amorphous 5:1:3 indium-gallium-zinc oxide, O atom (bonded to 3 In and 1 Zn; 2.88 Å from the defect) at an O vacancy (charge +2; the missing O was bonded to 2 In and 2 Zn; nearest metals Zn at 2.4 Å, In at 2.6 Å, Zn at 2.6 Å, In at 2.7 Å and In at 3.3 Å)
functional: LAK on r2SCAN geometries
remark: such values missed their lab check; a learned potential made the glass; includes a lasting rearrangement of the glass
oxygen-17 quadrupolar coupling C_Q: -2.19 MHz

θ-phase TaN(0001) with one monolayer of NH occupying the lattice sites of the next N layer, reaction N-TaCl4* + H → N-TaCl3* + HCl (ligand's removal by a hydrogen atom; following N-H* + TaCl5 → N-TaCl4* + HCl; the grafted Ta is bonded to one N of the surface), periodic surface cell, 0.89 nm²
functional: RPBE//r2SCAN+rVV10
remark: not checked against measurements; its electronic state is in doubt
adsorption energy before reaction, E(adsorbed) − E(separated): 0.08 eV

bare InP(110), etch step SOCl2(g) → 2 Cl (each on 1 In) + SO (on 1 In and 1 P) (SOCl2 breaking its S-Cl bond), 1.47 nm² cell
functional: HSE06-D3(BJ)//r2SCAN+rVV10
remark: not checked against measurements
E_ads of the reactant prior to reaction (more negative = stronger binding): -0.66 eV
reaction energy referenced to the separated reactants: -2.32 eV

F/Si(100)-(2×1) with F-Si-Si-F dimers, etch step (*Si)2(*SiF)SnF + F2(g) → (*Si)2SnF2 + *SiF2 (F2 breaking the Sn-Si dimer bond; Sn in place of the reacting Si atom), supercell cross-section 1.18 nm²
functional: HSE06-D3(BJ)//r2SCAN+rVV10
remark: its k-points omit Γ, so the gap may be too wide
calculated energy gap Eg of the thin slab with its surface states prior to the reaction: 1.84 eV
vacuum-aligned HOMO level of the starting slab: -7.20 eV
LUMO level of the slab before the etch step (E_vac = 0): -5.36 eV
calculated band gap Eg of the thin slab after reaction (surface states included, any gas-phase product removed): 1.85 eV
top of the slab's occupied states relative to vacuum at the end of the step, with any evolved gas removed: -7.29 eV
slab LUMO energy vs. vacuum after reaction, with any gas-phase product removed: -5.44 eV

F_O defect in a-In-Zn-O (In/Zn = 1/1), O site with Zn–O = 1.97 Å and In–O = 2.17, 2.17, 2.22 Å before defect formation, EF = E_CBM, chemical potentials from ½F2 and ½O2
functional: DD-PBE0
remark: a learned potential made the glass; not checked against measurements; one site in one model
defect formation energy E^f[X^q] for q = +1: -1.70 eV

vitreous Al3O3N, reaction Al-N + H2 → Al-H + H-N of one molecule with one Al-N bond, at a representative 1.85 Å Al–N bond, with the attacked Al coordinated by 2 O and 2 N, and the leaving N by 4 Al at 85°, 107° and 125° to that bond
functional: r2SCAN+rVV10
remark: a learned potential made the glass
calculated band gap at Γ of the host cell before the molecule is added: 3.63 eV
calculated HOMO–LUMO gap of the reactant-complex cell at Γ: 3.80 eV

amorphous 1:3:6 indium-gallium-zinc oxide, O atom (bonded to 2 Ga and 1 Zn at 1.85 to 1.99 Å), defect-free, melt-quenched sample 7
functional: r2SCAN with semicore states
remark: such values missed their lab check; a learned potential made the glass
oxygen-17 quadrupolar coupling C_Q: 5.95 MHz

(11-20)-oriented α-AlF3, ligand transfer F* + TiCl4 → Cl* + TiFCl3, which hands Cl to a top Al atom (originally bonded to 5 F), 1.39 nm^2 surface supercell
functional: rev-vdW-DF2//r2SCAN+rVV10
remark: not checked against measurements
relative energy of the most stable bound configuration found, referenced to the separated reactants: -1.35 eV
energy of the separated products relative to the most strongly bound state found: 1.43 eV